First-principles data

Formula; Symmetry; System; Theory; Remark; Result
ordered GeTe0.2Se0.8; C2/m, #12; (101) surface, terminated by Ge5TeSe4 over Ge5TeSe4, from the bulk band edges; r²SCAN; -; EA 3.73 eV
BaScPd2Ga2; P-3m1, #164; (0001) surface, terminated by half a layer of Ba over PdGa; r²SCAN; -; surface formation energy 0.80 J/m^2
(NbxMo1−x)2O5 (x = 0.625); C2/c, #15; randomly mixed alloy; r²SCAN; -; "mean first-shell distance R for Nb–O pairs 2.01 Å; mean first-shell distance R for Mo–O pairs 1.98 Å"
TiSnSe4; C2/m, #12; -; r2SCAN+rVV10; -; "layer thickness between outermost atomic planes 3.11 Å; interlayer d-spacing of the bulk 6.05 Å; min. interlayer contact length 3.59 Å"
Y3AlO6; Cmc21, #36; point defect Al_{Y}, 8b position, fractional coordinates 0.19, 0.39, 0.04; HSE06; -; "transition level (0/+2) above Ev 1.05 eV; transition level (0/+2) below Ec 5.02 eV; transition level (-2/0) above Ev 5.36 eV; transition level (-2/0) below Ec 0.71 eV"
Aurivillius-phase SrBi2Ta2O9; Cmc21; (100) surface, ending in half a plane of O over Bi; r²SCAN; -; change in distance of the outermost O atoms from the slab midplane on relaxation 0.01 Å
IrPS; P213, #198; point defect V_{Ir}; HSE06; further charges may be stable; "triple donor level (+2/+3) above Ev 0.54 eV; triple donor level (+2/+3) below Ec 2.17 eV; double donor level (+1/+2) above Ev 0.67 eV; double donor level (+1/+2) below Ec 2.04 eV; donor level (0/+1) above Ev 0.83 eV; donor level (0/+1) below Ec 1.89 eV"
Cu2ZnSnS4; I-42m, #121; point defect H_{i}; r2SCAN with HSE06 band edges; further charges may be stable; "transition level (-1/+1) above Ev 1.06 eV; transition level (-1/+1) below Ec 0.10 eV"
ordered In0.25Al0.75As; P-43m, #215; In-site vanadium; r2SCAN with HSE06 band edges; -; "0–0 transition energy for hole capture starting from charge state -1 1.69 eV; Franck–Condon shift for hole capture at charge -1 0.16 eV; ⟨ħω⟩ (h⁺ capture, initial q = -1) 28 meV; HR factor S, lower limit (h⁺ capture, charge state -1) 5.5; classical barrier ΔEb for non-radiative hole capture in the -1 charge state 3.80 eV; PL peak position for radiative hole capture by the -1 charge state 1.54 eV"
CoCrO4; Cmcm, #63; (112) surface, terminated by O over O, O and CrO, from the bulk band edges; r2SCAN+U; -; EA 5.83 eV
V4MoFe; P4/mmm, #123; (100) surface, terminated by half a layer of V2Fe over V2Mo; r²SCAN; -; "magnetization integrated within the sphere around each topmost V atom 1.56 μ_B; magnetization integrated within the sphere around each topmost Fe atom 2.97 μ_B"
CdZnSe2; P3m1; Se on Zn's site; DD-RSH-CAM; further charges may be stable; "double donor level (+1/+2) above Ev 0.16 eV; double donor level (+1/+2) below Ec 2.15 eV; donor level (0/+1) above Ev 0.48 eV; donor level (0/+1) below Ec 1.83 eV; transition level (-2/0) above Ev 1.85 eV; transition level (-2/0) below Ec 0.46 eV"
Ra2SrSe3; P-3m1, #164; point defect Ra_{Sr}; DD-RSH-CAM; further charges may be stable; "transition level (0/+2) above Ev 0.12 eV; transition level (0/+2) below Ec 3.48 eV"
cubic ZnS; -; point defect Ge_{S}; HSE06; -; luminescence band width at 300 K for capture of a hole by the defect with charge -1 0.39 eV
InGaZnO4; P2/m; In vacancy, an ordered alloy; HSE06; shallow levels aren't counted; most negative thermodynamically stable charge state -3 e
AgAuO2; P21/c, #14; point defect C_{O}; r2SCAN with HSE06 band edges; further charges may be stable; "acceptor level (-1/0) above Ev 1.40 eV; acceptor level (-1/0) below Ec 0.41 eV"